DFT results

rMS-RPBEl run on orthorhombic zirconium trisulfide (ZrS3) [Cmcm], at 3 GPa finished: calculated direct gap E_g,dir = 1.059 eV [measured: ZrS3 (ZrSe3 type, P21/m) at ambient pressure: smallest direct gap = 2.57 eV (single crystal, E perpendicular to b, optical absorption)]
DFT (r2SCAN) run on Li3GaH6 [C2/m] finished: calculated direct gap E_g,dir = 3.035 eV